Calculated properties

amorphous Si3N4 with 4.3 NH2 and 4.3 NH per nm², 1-octanethiol adsorbed, 2.33 nm² cell
functional: transition-state theory on ωB97M-V//r2SCAN+rVV10
remark: not checked against measurements; one patch of a glass that a learned potential made; the slab has a lower form
Arrhenius activation energy of molecular desorption (250 °C): 0.98 eV
log10 of the rate constant of molecular desorption in s⁻¹ (150 °C): 7.6
log10 of the rate constant of molecular desorption in s⁻¹ (250 °C): 9.8
log10 of the rate constant of molecular desorption in s⁻¹ (350 °C): 11.3
log10 of the rate constant of molecular desorption in s⁻¹ (450 °C): 12.4

bare W(110), bis(ethylcyclopentadienyl)ruthenium adsorbed on a full inhibitor layer of butanal (bound by butanal → C4H7O* + ½ H2; 4.0 per nm²), less one molecule per cell,, 1.48 nm² cell
functional: transition-state theory on r2SCAN+rVV10
remark: not checked against measurements; with estimated vibrations
Arrhenius activation energy of molecular desorption (250 °C): 0.87 eV
log10 of the prefactor of molecular desorption in s⁻¹ (250 °C): 18.2
log10 of the rate constant of molecular desorption in s⁻¹ (150 °C): 7.9
log10 of the rate constant of molecular desorption in s⁻¹ (250 °C): 9.9
log10 of the rate constant of molecular desorption in s⁻¹ (350 °C): 11.2

amorphous SiO2 with 4.1 OH per nm², bis(cyclopentadienyl)dimethylhafnium adsorbed on a full inhibitor layer of butylphosphonic acid (bound by BuPO3H2 + OH* → PC4H10O3* + H2O; 3.4 per nm²), less one molecule per cell,, 1.45 nm² cell
functional: transition-state theory on optB88-vdW//r2SCAN+rVV10
remark: not checked against measurements; one patch of a glass that a learned potential made; the slab has a lower form; with estimated vibrations
Arrhenius activation energy of molecular desorption (250 °C): 1.03 eV
log10 of the rate constant of molecular desorption in s⁻¹ (150 °C): 5.5
log10 of the rate constant of molecular desorption in s⁻¹ (250 °C): 7.9
log10 of the rate constant of molecular desorption in s⁻¹ (350 °C): 9.5

a-HfO2 with an OH site density of 6.7 sites/nm², tetrakis(dimethylamido)hafnium adsorbed on a full inhibitor layer of iodoethane (bound by EtI → C2H5* + I*; 1.7 per nm²), less one molecule per cell,, 1.19 nm² cell
functional: transition-state theory on rev-vdW-DF2//r2SCAN+rVV10
remark: not checked against measurements; one patch of a glass that a learned potential made; with estimated vibrations
Arrhenius activation energy of molecular desorption (250 °C): 1.07 eV
log10 of the rate constant of molecular desorption in s⁻¹ (150 °C): 10.0
log10 of the rate constant of molecular desorption in s⁻¹ (250 °C): 12.5

bare TiN(100) surface, MoF6 adsorbed on a full inhibitor layer of aniline (bound by aniline → C6H6N* + ½ H2; 4.5 per nm²), 1.78 nm² cell
functional: transition-state theory on rev-vdW-DF2//r2SCAN+rVV10
remark: not checked against measurements; it binds more strongly between the inhibitors; the adsorbed precursor is ionized, so this holds only at about one per cell; with estimated vibrations
Arrhenius activation energy of molecular desorption (400 °C): 0.76 eV
log10 of the rate constant of molecular desorption in s⁻¹ (250 °C): 8.0
log10 of the rate constant of molecular desorption in s⁻¹ (400 °C): 9.7
log10 of the rate constant of molecular desorption in s⁻¹ (550 °C): 10.7

bare Mo(110), bis(ethylbenzene)molybdenum adsorbed on a full inhibitor layer of aniline (bound by aniline → C6H6N* + ½ H2; 2.6 per nm²), less one molecule per cell,, 1.54 nm² cell
functional: transition-state theory on rev-vdW-DF2//r2SCAN+rVV10
remark: not checked against measurements; a structure isn't fully relaxed; with estimated vibrations
Arrhenius activation energy of molecular desorption (250 °C): 1.44 eV
log10 of the rate constant of molecular desorption in s⁻¹ (150 °C): 1.9
log10 of the rate constant of molecular desorption in s⁻¹ (250 °C): 5.2
log10 of the rate constant of molecular desorption in s⁻¹ (350 °C): 7.4

clean ruthenium (0001) surface, TaCl5 adsorbed on a full inhibitor layer of aniline (bound by aniline → C6H6N* + ½ H2; 1.9 per nm²), 1.57 nm² cell
functional: transition-state theory on optB88-vdW//r2SCAN+rVV10
remark: not checked against measurements; the inhibitors move aside, over an unknown barrier; with estimated vibrations
Arrhenius activation energy of molecular desorption (400 °C): 2.28 eV
log10 of the rate constant of molecular desorption in s⁻¹ (250 °C): -3.9
log10 of the rate constant of molecular desorption in s⁻¹ (400 °C): 1.0
log10 of the rate constant of molecular desorption in s⁻¹ (550 °C): 4.1

clean platinum (111) surface, dicarbonyl(methylcyclopentadienyl)(nitrosyl)molybdenum adsorbed, 1.07 nm² cell
functional: transition-state theory on optB88-vdW//r2SCAN+rVV10
remark: not checked against measurements; its electronic state is in doubt
Arrhenius activation energy of molecular desorption (250 °C): 2.67 eV
log10 of the rate constant of molecular desorption in s⁻¹ (150 °C): -12.6
log10 of the rate constant of molecular desorption in s⁻¹ (250 °C): -6.5
log10 of the rate constant of molecular desorption in s⁻¹ (350 °C): -2.4
log10 of the rate constant of molecular desorption in s⁻¹ (450 °C): 0.6